DFT (r2SCAN) run on Ho₂Pt₈B (Pm) finished: resistivity at 300 K of a square wire 8 nm wide in r2SCAN = 55.6 μΩ cm
DFT (r2SCAN) run on KV₃O₇ (C2/m) (remark: the magnetic order is undecided) finished: net moment = 0.2 μB/atom
r2SCAN, for the best-conducting or the mean polarisation run on HfTaTc₂ (Fm3̄m) (remark: above a zero of ε1 at 1.50 eV that is too damped to count) finished: energy of the lowest plasmon for the best-conducting or the mean polarisation = 15.38 eV
Boltzmann equation in r2SCAN run on ilmenite-type magnesium metastannate finished: share of the lattice thermal conductivity that is tunnelling between modes at 300 K by the Boltzmann equation in r2SCAN = 2.00 %, ratio of the best direction's lattice thermal conductivity to the worst's at 300 K by the Boltzmann equation in r2SCAN = 1.07, lattice thermal conductivity in its worst direction at 300 K by the Boltzmann equation in r2SCAN = 13.11 W/(m K), mean width of the phonons, as a share of their frequency, at 300 K by the Boltzmann equation in r2SCAN = 1.20 %, mean lattice thermal conductivity at 300 K by the Boltzmann equation in r2SCAN = 13.75 W/(m K), mean lattice thermal conductivity in r2SCAN at 300 K in grains of 20 nm = 4.06 W/(m K); vs experimental value: MgSnO3 (phase not stated): thermal conductivity 0.0808 W/(cm K) (321.7 K, bulk density 5.18 g/cm3, water absorption 0.26%)
DFT (r2SCAN) run on Mo₆Fe₁₁C₅ (221̄) (C2/m) finished: surface energy = 2.5 J/m2
BSE on r2SCAN run on BaZn(BO3)F (P-6) finished: linear dichroism of the F K edge = 1.59 Mb, depth of the F K edge's first peak under the conduction band by the Bethe-Salpeter equation = 0.2 eV
DFT (r2SCAN) run on Ca₂ScRuO₆ (111) (P2₁/c) finished: ionization energy = 5.8 eV
r2SCAN, with independent particles run on CrPt6Al (P4/mmm) finished: film's extinction coefficient k at 248 nm = 2.30, film's refractive index n at 248 nm = 1.42
DFT (r2SCAN) run on ScAlN2 (Pmc21) finished: density = 3.42 g/cm³, energy above competing phases = 197 meV/atom, cohesive energy = 6.01 eV/atom
DFT (r2SCAN) run on Zr₄FePt (211) (I422) finished: surface energy = 1.8 J/m2
DFT (r2SCAN) run on L21 Pd₂MnGe finished: ratio of the second-greatest to the greatest of the three principal plasma energies = 1, share of sunlight that a flat surface absorbs = 40 %, transmittance of daylight through a film 10 nm thick = 48 %, plasmonic quality −ε1/ε2 at 633 nm = 0.31, reflectance at 633 nm = 49 %, contrast of the reflectance between polarisations at 633 nm = 0 points
r2SCAN+rVV10 run on MgZn₂As₂ (011̄1) (P3̄m1) finished: surface energy = 0.8 J/m2